Simulation summary

[DFT-r2SCAN] C11b MoSi2(110) / about 10 Å of melt-quenched TaN / C11b MoSi2(110) junction, best of 3 small samples by total energy, bottom/middle/top order, close-packed rows ∥ close-packed rows (remark: a learned potential made the glass): net Bader charge per area of the lower MoSi2 = -2.3 e/nm², net Bader charge per area of the TaN = 2.3 e/nm², net Bader charge per area of the upper MoSi2 = 0.0 e/nm²
[r²SCAN+rVV10] lone Ru adatom on two epitaxial Nb monolayers strained to the in-plane lattice of the underlying Ta(110) (remark: not checked against measurements; the added element's arrangement is assumed): hopping diffusion barrier in the easiest direction = 0.459 eV
[ωB97M-V//r²SCAN+rVV10] hydroxylated HfO₂ (monoclinic) (-111), 2.3 terminal + 2.3 bridging OH/nm^2, reaction O-H* + Ti(OiPr)4 → O-Ti(OiPr)3* + iPrOH (first ligand exchange), slab model with a 1.31 nm² lateral cell (remark: not checked against measurements): adsorption energy before reaction (negative if bound) = -3.53 eV, reaction energy (from the separated reactants to the separated products) = -3.21 eV, reaction energy (from the separated reactants to the adsorbed products, before desorption) = -2.94 eV
[transition-state theory on optB88-vdW//r²SCAN+rVV10] hydroxylated monoclinic ZrO₂ (-111) surface with a bridging OH density of 4.5 nm⁻², reaction C6H11* + H2 → C6H12 + H* at a full inhibitor layer of 3-hexyne (bound by hexyne + H* → C6H11*; 3.0 per nm²), 10 Pa gas pressure, 1.33 nm² cell (remark: r2SCAN+rVV10 missed its lab check on layers' densities and losses; the adsorbed and transition states count from slightly different forms of the surface; the reference surface relaxed to a lower form; with estimated vibrations): log10 of the rate constant of the reaction from the adsorbed state in s⁻¹ (250 °C) = -14.6
[DFT-r2SCAN] 4H-SiC (P63mc), N on C's site next to a vacancy of C, 4H polytype, charge -1, on the C site with 4 Si at 1.89 Å and the C site with 4 Si at 1.88 to 1.90 Å, atom: Si with 2 C at 2.15 to 2.16 Å, 3 Si at 2.32 to 2.42 Å and 1 N at 2.67 Å, 1.1 Å from the defect: Bader charge of Si (ground state) = 1.44 e, change in the Bader charge of Si (from the perfect crystal) = -1.29 e
[binary-encounter-Bethe (BEB) theory on Hartree-Fock orbitals with an ωB97M-V threshold] gaseous SiH2(SH), name: dihydrido(sulfanyl)silicon (remark: not checked against measurements): total electron-impact ionization cross section at 70 eV = 8.22 Å², total electron-impact ionization cross section at 100 eV = 7.60 Å², total electron-impact ionization cross section at 200 eV = 5.58 Å², total electron-impact ionization cross section at 500 eV = 3.08 Å², total electron-impact ionization cross section at 1000 eV = 1.82 Å²
[r²SCAN-D4/SMD//B3LYP-D4] breaking of the Al-O bond in a cluster model of Al₂O₃, AlF₂(H₂O)-OAl(OH)₂(H₂O), on reaction with HF in the aqueous phase, 1 M etchant, 3 more waters treated explicitly, bond from the metal to the incoming group forms first (remark: this method missed its lab check; includes the metal's uptake of water; the metal may hold too few waters; forms with a further bridge, which can be much lower, were left out): Gibbs energy of the reactant complex relative to the separated reactants (25 °C) = -25.6 kJ/mol, Gibbs energy of the first transition state relative to the separated reactants (Al-F forms and H transfer, 25 °C) = -10.1 kJ/mol, Gibbs energy of the intermediate relative to the separated reactants (with the bond whole and a new group other than water on the metal, 25 °C) = -45.6 kJ/mol, Gibbs energy of the second transition state relative to the separated reactants (Al-O breaks, 25 °C) = -19.0 kJ/mol, Gibbs energy of the product complex relative to the separated reactants (25 °C) = -43.3 kJ/mol
[HSE06 on r²SCAN+rVV10 geometries] cerium-doped Hf₀.₂₅Zr₀.₇₅O₂ in the polar Pca2_1 phase, Ce on 6.25% of cation sites, σ = 0, Zr₂₃Hf₇Ce₂O₆₄ SQS (one configuration), homogeneous P reversal through P4_2/nmc (remark: not checked against measurements): switching barrier = 39.5 meV per formula unit
[DFT-PBEsol] Rh₅Ge₃ (Pbam), r²SCAN geometry, c < a < b setting: ballistic conductance per area (across the (001) plane) = 0.430 ×10¹⁵ S/m², ballistic conductance per area (across the (100) plane) = 0.392 ×10¹⁵ S/m², ballistic conductance per area (across the (010) plane) = 0.299 ×10¹⁵ S/m², ballistic conductance per area (across the (110) plane) = 0.371 ×10¹⁵ S/m², ballistic conductance per area (across the (101) plane) = 0.417 ×10¹⁵ S/m², ballistic conductance per area (across the (011) plane) = 0.421 ×10¹⁵ S/m²
[r²SCAN+rVV10] hydroxylated α-Al2O3(0001), with 15.3 bridging OH per nm², band of the O-H stretch of weakly hydrogen-bonded OH bonded to two Al and Hf (2 modes per cell) at the reacting site after the step O-H* + O-HfCl3* → (O)2HfCl2* + HCl (earlier: HfCl4 binds at O-H and loses Cl as HCl), 1.4 nm² cell (remark: such values missed their lab check in r2SCAN+rVV10; the product may have lower forms): harmonic wavenumber of the band's lowest mode = 3656 cm-1, harmonic wavenumber of the band's highest mode = 3677 cm-1, harmonic wavenumber (as seen by a field normal to the surface) = 3656 cm-1, harmonic wavenumber (as seen by a field parallel to the surface) = 3677 cm-1
[DFT-r2SCAN] low-density non-crystalline InGaZnO₄ (mass density 5.24 g/cm³), O atom (bonded to 2 In and 2 Zn; 3.83 Å from the defect) at an O vacancy (charge +2; the missing O was bonded to 1 In, 1 Ga and 1 Zn; nearest metals Zn at 2.2 Å, Ga at 3.0 Å, Zn at 3.4 Å, In at 3.4 Å and Zn at 3.4 Å) (remark: not checked against measurements; a learned potential made the glass; the structure isn't a minimum in HSE06; includes a lasting rearrangement of the glass; without the cell's charged background, about 0.2 eV higher per unit of positive charge; with the core hole its sign may differ): initial-state O 1s binding-energy shift (relative to its element's mean in the defect-free film) = -0.18 eV, initial-state O 1s binding-energy shift (relative to the same atom without the defect) = 0.02 eV
[HISS] interstitial H in amorphous In-Ga-Zn-O with an In:Ga:Zn atomic ratio of 5:1:6 (remark: a learned potential made the glass; not checked against measurements; only 8 of 28 sites gave a value; in r2SCAN it would probably ionise first at some sites; a larger cell would probably lower r2SCAN's barrier at most sites): standard deviation over sites of the lowest single-hop barrier (charge -1, from H on metal to a hydroxyl) = 0.27 eV
[DFT-r2SCAN] non-crystalline In–Ga–Zn oxide with [In]:[Ga]:[Zn] = 1:1:4, O atom (bonded to 1 Ga and 2 Zn; 3.79 Å from the defect) at interstitial H (charge -1; as a hydroxyl; nearest metals Zn at 2.4 Å, Zn at 2.5 Å, Ga at 2.5 Å, Ga at 2.8 Å and In at 3.2 Å) (remark: such values missed their lab check; a learned potential made the glass; it may ionize in a larger cell; metals trap two of the electrons, and in HSE06 such forms are almost never as stable as charge +1; includes a lasting rearrangement of the glass): quadrupole coupling C_Q of ¹⁷O = -4.01 MHz, field-gradient asymmetry η = 0.82
[r²SCAN ΔSCF on HSE06 geometries] SiO₂ on polar 4H-SiC surfaces, Si atom (bonded to 4 C at 1.84 to 1.99 Å; bonded to the added C; 3.2 Å into the 4H-SiC from the interface at the Si face (0001) of 4H-SiC) at interstitial C (charge +2; 4.2 Å into the 4H-SiC from the interface at the Si face (0001) of 4H-SiC) in a stack (remark: atoms' shifts narrowly missed their lab check; one small model of the interface; a final state kept from drawing electrons into an empty level; the frozen core made Si's shifts 12% too large in test molecules): core-level Si 2p binding-energy shift (relative to the same atom without the defect) = 1.45 eV
[rev-vdW-DF2] C2H5OH(ads) on clean Al(111), 0.91 intact molecules per nm²: shortest bond from adsorbate O to surface Al = 2.06 Å
[r²SCAN ΔSCF on r²SCAN+rVV10 geometries] bare NiAl (110) substrate, surface Al atom (bonded to 6 Ni and 2 Al, and to O of the adsorbate; 0.4 Å above the adsorbate-free surface's top heavy atom) beside intact adsorbed SiMe3(OMe), adsorbed at a surface density of 1.08 × 10¹⁴ per cm² (remark: its lab check passed, but had no case like this; its calibration, in a metal, may not carry over): core-level Al 2p3/2 binding energy (from the Fermi level, calibrated to one measured line) = 72.87 eV
[HSE06-D3(BJ)//r²SCAN+rVV10] a-SiO₂ with an OH site density of 4.1 sites/nm², reaction O-H* + RuCpEt(CO)2 → O-RuEt(CO)2* + CpH (RuCpEt(CO)2 = dicarbonyl(cyclopentadienyl)(ethyl)ruthenium) at a full inhibitor layer of (dimethylamino)trimethylsilane (bound by SiMe3(NMe2) + H* → SiC3H9* + C2H7N; 2.8 per nm²), 1.45 nm² of surface per supercell (remark: not checked against measurements; one patch of a glass that a learned potential made; the slab has a lower form): reaction energy (from the separated reactants to the adsorbed products) = 2.35 eV
[ωB97M-V//ωB97X-D3(BJ)] dissociative ionization of gaseous CHFClI into CHFCl + I⁺ + 2 e⁻ by electron impact: thermochemical threshold energy at 0 K = 12.33 eV
[rev-vdW-DF2] bond scission of adsorbed SiH₂F₂ that gives SiHF₂* and H* on iridium (211) (remark: not checked against measurements): reaction energy (each species adsorbed separately) = -1.86 eV
[HSE06 on r²SCAN geometries] amorphous form of In₂O₃, In atom (bonded to 6 O; 3.62 Å from the defect) at an O vacancy holding two H (charge +2; as one H on metal and a hydroxyl; the missing O was bonded to 4 In; nearest metals In at 2.0 Å, In at 2.1 Å, In at 2.7 Å, In at 2.8 Å and In at 3.8 Å) (remark: such values missed their lab check, which had only other elements; a learned potential made the glass): quadrupole coupling C_Q of ¹¹⁵In = -137 MHz
[r²SCAN+rVV10//rev-vdW-DF2] Mo(C₂H₅)F₄ on Mo(110) (remark: the same calculation in rev-vdW-DF2 missed its lab check; some starts fell apart, so it may be short-lived): formation energy (against Mo(s), CH4(g), HF(g) and H2(g)) = -3.28 eV
[unimolecular rate theory on ωB97M-V//PBE0-D3(BJ)] gaseous Ti(CH3)Cl3, 10 Pa in N₂ diluent (100 Pa) (remark: this method missed its lab check on main-group rates): log10 of an upper bound on the total one-step unimolecular decomposition rate in s⁻¹ (100 °C) = -11.1, log10 of an upper bound on the total one-step unimolecular decomposition rate in s⁻¹ (200 °C) = -5.4, log10 of an upper bound on the total one-step unimolecular decomposition rate in s⁻¹ (300 °C) = -1.9, log10 of an upper bound on the total one-step unimolecular decomposition rate in s⁻¹ (400 °C) = 0.3, temperature at which an upper bound on the total one-step unimolecular decomposition rate reaches 0.01 s⁻¹ = 295 °C
[DFT-PBEsol] W substituting for Ti at the (113) twin boundary in C54 TiSi2, 1.4 solute atoms per nm², with a the shortest axis and c the longest (remark: not checked against measurements; the solute's site lies off the boundary plane): segregation energy from the same sort of site in bulk TiSi2 (negative if bound) (most stable site) = 0.06 eV
[DFT-r2SCAN] non-crystalline In–Ga–Zn oxide with [In]:[Ga]:[Zn] = 2:1:2, In atom (bonded to 5 O; to 6 O without the defect; 2.69 Å from the defect) at an O vacancy (charge +2; the missing O was bonded to 1 In and 2 Ga; nearest metals Ga at 2.6 Å, In at 2.7 Å, Ga at 2.8 Å, Zn at 3.3 Å and Ga at 3.3 Å) (remark: such values missed their lab check, which had only other elements; a learned potential made the glass; the sign means little, as η is near 1): quadrupole coupling C_Q of ¹¹⁵In = 288 MHz, field-gradient asymmetry η = 0.99
[ωB97M-V//ωB97X-D3(BJ)] gas-phase dissociation TaF4(NHMe)⁻ → TaF3(NHMe) + F⁻ (remark: not checked against measurements): dissociation energy at 0 K = 3.73 eV
[HSE06 on r²SCAN geometries] amorphous In-Zn-O with In:Zn = 1:5, Zn atom (bonded to 4 O at 1.93 to 2.06 Å), pristine structure from quench run 1 (remark: such values missed their lab check; a learned potential made the glass): quadrupole coupling C_Q of ⁶⁷Zn = 8.5 MHz
[scalar-relativistic ωB97M-V] aluminum–vanadium neutral-atom pair in isolation, lowest-energy state found, with respect to the isolated atoms (remark: not checked against measurements): interaction energy (1.6 Å apart) = 5.241 eV, interaction energy (1.8 Å apart) = 1.920 eV, interaction energy (2 Å apart) = 0.032 eV, interaction energy (2.2 Å apart) = -0.826 eV
[HSE06 (relaxed in HSE06)] two H at a single O vacancy site in amorphous In Ga Zn oxide with In, Ga and Zn in the atomic ratio 1:3:2 (remark: a learned potential made the glass; not checked against measurements; the RPA puts such levels lower in energy): standard deviation over sites of the transition level (+2/0) = 0.23 eV, standard deviation over sites of the transition level (+2/0, after any downhill hop at each charge) = 0.33 eV
[LAK on r²SCAN geometries] non-crystalline In–Ga–Zn oxide with [In]:[Ga]:[Zn] = 1:1:2, O vacancy (charge +1; the missing O was bonded to 2 In and 2 Zn; nearest metals Zn at 1.8 Å, In at 2.2 Å, In at 2.5 Å, Zn at 2.6 Å and Ga at 3.3 Å) (remark: not checked against measurements; a learned potential made the glass; this form is never the stable one in HSE06): standard deviation of the whole ESR pattern from In, Ga and H hyperfine splittings = 127.2 mT, standard deviation of the whole ESR pattern from In, Ga and H hyperfine splittings (without the nucleus that adds most) = 34.2 mT, participation ratio of the spin (as a share of a cell of about 160 atoms) = 0.080
[r²SCAN+rVV10] otherwise H-terminated Si(111), reaction Br* + H* → HBr(g) (recombinative desorption) at two neighbouring top atoms (Ge-Br and Ge-H), slab model with a 1.15 nm² lateral cell (remark: this method missed its lab check on barriers): activation barrier = 2.40 eV, reverse barrier (from the adsorbed products) = 0.02 eV, overall barrier (largest rise from any state to a later one, desorption included) = 2.67 eV
[CCSD(T)//ωB97X-D3(BJ)] gas-phase dissociative ionization e⁻ + BMeI2 → BMeI⁺ + I + 2 e⁻ (remark: not checked against measurements): thermochemical threshold energy at 0 K = 9.96 eV
[scalar-relativistic ωB97M-V] sodium–gallium neutral-atom pair in isolation, head-on impact, CM-frame energies, lowest electronic state obtained (remark: not checked against measurements): distance of closest approach (at 1 eV) = 2.087 Å, distance of closest approach (at 3 eV) = 1.804 Å, distance of closest approach (at 10 eV) = 1.433 Å, distance of closest approach (at 30 eV) = 1.138 Å, distance of closest approach (at 100 eV) = 0.877 Å, distance of closest approach (at 300 eV) = 0.657 Å